HSE06 gives C on O's site next to a vacancy of O in α-quartz SiO2 (P3221) (net spin 1 μB at charge +3 and 0 μB at charge +2, in a metastable form at charge +2) (remark: one charge is never the lowest (negative U); the pair isn't bound at some charges; an unsure charge correction; one vibration describes it poorly; such values missed their lab check) a S (q = +3, from the q = +2 geometry) of 58, an effective harmonic phonon energy of the q = +3 potential energy curve in the +3/+2 configuration coordinate diagram of 39 meV, a S (q = +2, from the q = +3 geometry) of 63, an effective harmonic phonon energy of the q = +2 potential energy curve in the +3/+2 configuration coordinate diagram of 28 meV and an emission linewidth at 0 K for electron capture by the +3 charge state of 0.53 eV.